- the gas-phase addition Nb((CH3)3CN)(N(CH3)2)3 + Si2H6 → Nb(SiH3NC(CH3)3)(N(CH3)2)3(SiH3): ωB97X-D3(BJ) entropy change of the reaction at 298 K and 1 bar -199.6 J/(mol K), ΔZPE of reaction 15.5 kJ mol⁻¹